r2SCAN+rVV10 predicts that HfCl₄ on bare low-quartz SiO₂(0001) with siloxane bridges (coverage 0.70 per nm², intact) has a smallest interatomic distance between non-bonded adsorbate Hf and surface O atoms of 3.59 Å and a largest change in Hf–Cl bond distance upon adsorption of 0.005 Å.